formula & symmetry & case & expt. & method & remark & result \\
\hline
MgAl$_{2}$O$_{4}$ spinel & - & Cr substitutional on Mg & - & r2SCAN with HSE06 band edges & less sure for a partly filled d or f shell; the host's gap may be too narrow; this method missed its lab check & (+2/+1) charge transition level above the VBM 2.68 eV; (+2/+1) charge transition level below the CBM 4.50 eV; (+1/0) charge transition level above the VBM 4.10 eV; (+1/0) charge transition level below the CBM 3.08 eV; (0/-1) charge transition level above the VBM 6.10 eV; (0/-1) charge transition level below the CBM 1.08 eV \\
β-Ga2O3 & C2/m & B on Ga's site, on the 4i site with 4 O neighbours at a mean 1.85 Å & - & DD-RSH-CAM & the carriers may be the host's own; a charge may not be stable; the host's gap may be too wide & (+2/+1) charge transition level above the VBM 1.33 eV; (+2/+1) charge transition level below the CBM 4.42 eV \\
alpha-Al$_{2}$O$_{3}$ & R$\bar{3}$c, no. 167 & Rh substitutional on Al, spin-polarized, total moment 1 μB at charge state +1 and 0 μB at charge state 0 & - & r2SCAN meta-GGA & this method missed its lab check & (+1/0) charge transition level above the VBM 1.10 eV; (+1/0) charge transition level below the CBM 6.05 eV \\
zinc-blende GeSi & F$\bar{4}$3m, no. 216 & Gd substitutional on Ge & - & DD-RSH-CAM & not converged with the cell's size; a charge may not be stable; this method missed its lab check; 4f levels left out & (+1/0) charge transition level above the VBM 0.24 eV; (+1/0) charge transition level below the CBM 0.77 eV; (0/-1) charge transition level above the VBM 0.29 eV; (0/-1) charge transition level below the CBM 0.72 eV \\
4H-SiC & P6$_{3}$mc, no. 186 & O–H complex (O$_\text{C}$–H$_\text{i}$), charge-state-specific ground-state geometry & - & HSE06 hybrid DFT & the pair may not be bound; not checked against measurements & (+3/+1) charge transition level above the VBM 0.39 eV; pressure coefficient of the (+3/+1) charge transition level with respect to the valence band edge 7 meV/GPa; pressure coefficient of E$_{C}$ − ε(+3/+1) -5 meV/GPa \\
Cl on S's site beside a vacancy of S across the layer in free-standing monolayer 2H-WS$_{2}$ & - & - & - & dielectric-dependent range-separated hybrid r2SCAN & such values missed their lab check & (+1/0) charge transition level above the VBM 1.22 eV; (+1/0) charge transition level below the CBM 1.71 eV; position of the +1/0 defect transition level relative to E$_{vac}$ -5.21 eV; (0/-1) charge transition level above the VBM 2.40 eV; (0/-1) charge transition level below the CBM 0.52 eV; position of the 0/-1 defect transition level relative to E$_{vac}$ -4.03 eV \\
β-Si$_{3}$N$_{4}$ & - & S substitutional on N, 2c Wyckoff site, 3 Si neighbors, mean distance 1.73 Å & - & DD-RSH-CAM & this method missed its lab check & (+1/-1) charge transition level above the VBM 4.66 eV; (+1/-1) charge transition level below the CBM 2.22 eV \\
Si & - & substitutional Al dopant & Si (Fd-3m): defect level above the valence band 0.072 eV (for Al, shallow acceptor), defect level above the valence band 68.5 meV (for Al, acceptor, ionisation energy) & r2SCAN with HSE06 band edges & may be too deep; only probably shallow; this method missed its lab check & (0/-1) charge transition level above the VBM 0.14 eV; (0/-1) charge transition level below the CBM 1.00 eV \\
hexagonal La2O3 & P-3m1 & vacancy of O, on the O site with 4 La neighbours at a mean 2.39 Å, net spin 0 μB at charge +2 and 1 μB at charge +1, in a metastable form at charge +1 & - & r2SCAN meta-GGA & this method missed its lab check & (+2/+1) charge transition level above the VBM 3.02 eV; (+2/+1) charge transition level below the CBM 1.21 eV \\
V replacing Se in isolated single-layer 2H-WSe$_{2}$ & - & - & - & rev-vdW-DF2 & such values missed their lab check & (+1/0) charge transition level above the VBM -0.02 eV; (+1/0) charge transition level below the CBM 1.62 eV; position of the +1/0 defect transition level relative to E$_{vac}$ -5.33 eV; (0/-1) charge transition level above the VBM 1.49 eV; (0/-1) charge transition level below the CBM 0.11 eV; position of the 0/-1 defect transition level relative to E$_{vac}$ -3.83 eV \\
ZnInGaO$_{4}$ & R3m, no. 160 & Ir substitutional on Zn & - & DD-RSH-CAM & spin-orbit coupling matters here, and is left out; less sure for a partly filled d or f shell; the host's gap may be too wide & (+3/+2) charge transition level above the VBM 2.22 eV; (+3/+2) charge transition level below the CBM 2.24 eV; (+2/+1) charge transition level above the VBM 2.80 eV; (+2/+1) charge transition level below the CBM 1.66 eV; (+1/0) charge transition level above the VBM 4.24 eV; (+1/0) charge transition level below the CBM 0.22 eV \\
ScAl7N8 & Cm & interstitial Ti, an ordered alloy & - & r2SCAN with HSE06 band edges & a lower state may be missing; less sure for a partly filled d or f shell; a charge may not be stable; the host's gap may be too narrow & (-1/-3) charge transition level above the VBM 5.22 eV; (-1/-3) charge transition level below the CBM 0.13 eV \\